Calculated properties

DFT-PBEsol gives AgCd2AlSe4 [P1] (P1 order with 58% unlike pairs) an enthalpy of formation of -0.53 eV per atom.

DFT (LDA) gives 1T-TaS₂ [P3̄m1, #164] (remark: doubtful: it includes the strain energy of another functional's geometry) an enthalpy of formation of -1.21 eV per atom. In the lab, TaS2 (hexagonal) shows a formation enthalpy of -354 kJ/mol (298 K).

DFT-HSE06 gives Al₈Sn [I4/mmm, #139] an enthalpy of formation of 0.09 eV per atom.

r2SCAN+D3(BJ) predicts that NiAgBr₆ [C2/m, #12] has an enthalpy of formation of -0.43 eV per atom.

DFT-r2SCAN gives Pb₃Hg₅Se₈ [P3m1, #156] an enthalpy of formation of -0.31 eV per atom.

DFT-PBEsol predicts that Sn₂STe [P4/mmm, #123] has an enthalpy of formation of -0.28 eV per atom.

DFT-HSE06 gives V₃Fe [Pm3̄n, #223] an enthalpy of formation of 0.15 eV per atom.

DFT-PBEsol predicts that Ba₄IrSe₆ [R3̄c, #167] has an enthalpy of formation of -1.51 eV per atom.